Compound & Space group & System & Theory & Conduction band minimum below the vacuum level [eV] \\
\hline
Nb2Bi4O11 & P-1 & (010) facet, BiO termination above O, from the bulk band edges & DFT (r2SCAN) & 3.03 \\
BeCd3Te4 & I-42m & (001) facet, half a layer of Cd termination above 2 Te, from the bulk band edges & r2SCAN+rVV10 & 3.52 \\
Zn8Se7S & F-43m & (110) surface, ending in Zn4Se3S over Zn4Se4, from the bulk band edges & DFT (r2SCAN) & 4.04 \\
BaSr3O4 & Cmmm & (010) surface, ending in BaSrO2 over Sr2O2, from the bulk band edges & DFT (r2SCAN) & 0.06 \\
Ca4GeSe5 & I4 & (100) surface, ending in CaSe over CaSe and CaSe, from the bulk band edges & hybrid DFT (HSE06) & 1.94 \\
CoCu2Sr2O2S2 & I4/mmm & (103) facet, CoO termination above Sr, from the bulk band edges & DFT (r2SCAN) & 2.55 \\
VPtO4 & I41md & (100) facet, O termination above PtVO2, from the bulk band edges & hybrid DFT (HSE06) & 4.89 \\
MgZnSi2As4 & I-4 & (001) surface, ending in half a plane of As over MgSi, from the bulk band edges & DFT (r2SCAN) & 3.96 \\
LaIr3Si7 & R-3c & (0001) surface, ending in La over 3 Si, from the bulk band edges & hybrid DFT (HSE06) & 2.67 \\
Gd3La5O12 & P1 & (01-1) facet, O termination above LaO2, from the bulk band edges & DFT (r2SCAN) & 0.51 \\
CuMgZnF6 & P42nm & (001) surface, ending in CuF2 over MgF2, from the bulk band edges & DFT (r2SCAN) & 4.82 \\
Hg3MgSe4 & I-42m & (110) facet, Hg2Se2 termination above MgHgSe2, from the bulk band edges & r2SCAN+rVV10 & 5.59 \\